tetragonal Pb$_{4}$S$_{2}$SeTe in I$\bar{4}$2m, #121 by MS0 -> electron band mass 0.43 m_e
β-SnSe in Cmcm, +3% biaxial strain in the (001) plane, other dimensions held by r2SCAN+rVV10 -> electron band mass 0.22 m_e